Simulation summary

Mg2In2O5 (P63/mmc) by GGA-PBEsol -> theoretical lowest direct bandgap 1.551 eV
Bi6Te5Se (P3m1, no. 156) by HSE06@PBE (remark: doubtful: the k-points may have missed a band edge, or a crossing of bands) -> theoretical lowest direct bandgap 0.214 eV